Calculations on monoclinic C₆H₁₂Cl₂MnN₄O₂ [P2₁/c, No. 14] with r²SCAN+rVV10 yield a DOS effective mass md* of the conduction band of 8.7 m0, a conduction band effective density of states Nc at 300 K of 6.5e+20 per cm³, an energy distance to the next-lowest conduction band with the same spin orientation of 0.30 eV, a density-of-states mass md* for holes of 16 m0, an effective density of states at the valence band edge at 300 K of 1.6e+21 per cm³ and a separation of the two highest valence bands in the VBM spin channel of 0.58 eV.
Calculations on tetragonal AcBeAlO₄ [I4̄, No. 82] with r2SCAN yield a DOS effective mass md* of the conduction band of 0.42 m0, a conduction band effective density of states Nc at 300 K of 6.8e+18 per cm³, an energy separation to the next conduction band of 2.19 eV, a mh* of 1.9 m0, a density-of-states mass md* for holes of 4.3 m0 and an effective density of states at the valence band edge at 300 K of 2.3e+20 per cm³.
Calculations on cubic Cs₂LiEuCl₆ [Fm3̄m, No. 225] with r²SCAN+rVV10 yield a DOS effective mass md* of the conduction band of 3.4 m0, a conduction band effective density of states Nc at 300 K of 1.6e+20 per cm³, an absolute energy difference between the majority- and minority-spin conduction band edges of 4.07 eV, a mh* of 2.7 m0, a density-of-states mass md* for holes of 5.8 m0 and an effective density of states at the valence band edge at 300 K of 3.5e+20 per cm³.
Calculations on monoclinic Ag₃NbCl₂F₆ [C2/m, No. 12] with r2SCAN yield a DOS effective mass md* of the conduction band of 11 m0, a conduction band effective density of states Nc at 300 K of 9.4e+20 per cm³, an energy separation to the next conduction band of 0.00 eV, a mh* of 1.7 m0, a density-of-states mass md* for holes of 1.8 m0 and an effective density of states at the valence band edge at 300 K of 6.3e+19 per cm³.
With r2SCAN, we obtain for hexagonal KZn₄SbO₇ [P6₃mc, No. 186] a DOS effective mass md* of the conduction band of 0.22 m0, a conduction band effective density of states Nc at 300 K of 2.6e+18 per cm³, an energy separation to the next conduction band of 1.87 eV, a mh* of 3.4 m0, a density-of-states mass md* for holes of 9.6 m0 and an effective density of states at the valence band edge at 300 K of 7.5e+20 per cm³.
Calculations on Rb3KZn2Sn2 [Pm] with r2SCAN yield a DOS effective mass md* of the conduction band of 1.1 m0, a conduction band effective density of states Nc at 300 K of 3e+19 per cm³, an energy separation to the next conduction band of 0.40 eV, a mh* of 1.2 m0, a density-of-states mass md* for holes of 1.6 m0 and an effective density of states at the valence band edge at 300 K of 4.8e+19 per cm³.
With r2SCAN, we obtain for monoclinic Tl₂Mo₇O₂₂ [C2/c, No. 15] a DOS effective mass md* of the conduction band of 5.4 m0, a conduction band effective density of states Nc at 300 K of 3.2e+20 per cm³, an energy separation to the next conduction band of 0.00 eV, a mh* of 5.4 m0, a density-of-states mass md* for holes of 6.0 m0 and an effective density of states at the valence band edge at 300 K of 3.7e+20 per cm³.
Calculations on Ba2PbWO6 [C2/m] with r2SCAN yield a DOS effective mass md* of the conduction band of 0.89 m0, a conduction band effective density of states Nc at 300 K of 2.1e+19 per cm³, an energy separation to the next conduction band of 0.15 eV, a mh* of 0.49 m0, a density-of-states mass md* for holes of 0.96 m0 and an effective density of states at the valence band edge at 300 K of 2.3e+19 per cm³.
Calculations on monoclinic CoP₄O₁₁ [P2₁/c, No. 14] with r²SCAN+U yield a DOS effective mass md* of the conduction band of 19 m0, a conduction band effective density of states Nc at 300 K of 2.1e+21 per cm³, an energy distance to the next-lowest conduction band with the same spin orientation of 0.02 eV, a density-of-states mass md* for holes of 19 m0, an effective density of states at the valence band edge at 300 K of 2.1e+21 per cm³ and a separation of the two highest valence bands in the VBM spin channel of 0.00 eV.
With r²SCAN+rVV10, we obtain for monoclinic Ag₂In₂Se₃S [C2, No. 5] a DOS effective mass md* of the conduction band of 0.10 m0, a conduction band effective density of states Nc at 300 K of 8.1e+17 per cm³, an energy separation to the next conduction band of 1.98 eV, a mh* of 0.56 m0, a density-of-states mass md* for holes of 0.67 m0 and an effective density of states at the valence band edge at 300 K of 1.4e+19 per cm³.
With r2SCAN, we obtain for SrZrF6 [Fm-3m] a DOS effective mass md* of the conduction band of 14 m0, a conduction band effective density of states Nc at 300 K of 1.4e+21 per cm³, an energy separation to the next conduction band of 0.00 eV, a mh* of 8.1 m0, a density-of-states mass md* for holes of 25 m0 and an effective density of states at the valence band edge at 300 K of 3.2e+21 per cm³.
Calculations on ZrCuSiAs-type LaMnAsO with r2SCAN yield a DOS effective mass md* of the conduction band of 8.4 m0, a conduction band effective density of states Nc at 300 K of 6.1e+20 per cm³, an energy distance to the next-lowest conduction band with the same spin orientation of 0.00 eV, a mh* of 0.72 m0, a density-of-states mass md* for holes of 2.4 m0 and an effective density of states at the valence band edge at 300 K of 9.2e+19 per cm³.